DFT results

formula	system	theory	remark	ΔE‡ relative to the separated reactants [eV]	E_a from the adsorbed state [eV]	ΔE_TS = E_TS(with inhibitor) − E_TS(without inhibitor), best site on each surface [eV]
amorphous SiO2 surface bearing 4.1 OH groups per nm²	reaction Ru(PhEt)(Et-chd) → Ru(PhEt)* + Et-chd (Ru(PhEt)(Et-chd) = (1-ethyl-1,4-cyclohexadiene)(ethylbenzene)ruthenium) at a full inhibitor layer of (dimethylamino)trimethylsilane (bound by SiMe3(NMe2) + H* → SiC3H9* + C2H7N; 2.8 per nm²), less one molecule per cell,, lateral cell area: 1.45 nm²	HSE06-D3(BJ)//r²SCAN+rVV10	not checked against measurements; from a constrained structure, not a true saddle; one patch of a glass that a learned potential made; the constraint may raise the top; the slab has a lower form; the top is only rough	2.24	3.18	1.88